First-principles data

Q: What does HSE06 give for an interstitial H atom paired with a La-for-Al substitution in alpha-aluminum oxide (charge 0, spin 1/2, about C1 symmetry, nucleus: O with 3 Al at 1.86 to 1.92 Å, 1 H at 2.01 Å and 1 La at 2.49 Å, 2.01 Å from the atom with the most spin) (remark: this charge is never the stable one)?
A: The isotropic ¹⁷O hyperfine coupling a is -51.4 MHz, the axial ¹⁷O hyperfine coupling b (A∥ = a + 2b) is -13.4 MHz, the quadrupole coupling eQVzz/h of ¹⁷O is 2.96 MHz, the field-gradient asymmetry η is 0.79, the net spin on the atom (in its Voronoi cell) is 0.073 electrons and the net s spin on the atom (in its PAW sphere) is 0.006 electrons.

Q: What does DD-PBE0 on HSE06 geometries give for a Zr-for-Hf substitution paired with a Sc-for-Hf substitution in polar orthorhombic hafnia (No. 29) (charge 0, spin 1/2, about C1 symmetry, nucleus: O with 1 Zr at 2.02 Å, 1 Hf at 2.10 Å and 1 Sc at 2.16 Å, 2.69 Å from the atom with the most spin) (remark: the electron may be partly the host's own)?
A: The isotropic ¹⁷O hyperfine coupling a is -4.91 MHz, the axial ¹⁷O hyperfine coupling b (A∥ = a + 2b) is -6.77 MHz, the quadrupole coupling eQVzz/h of ¹⁷O is -0.88 MHz and the net spin on the atom (in its Voronoi cell) is 0.038 electrons.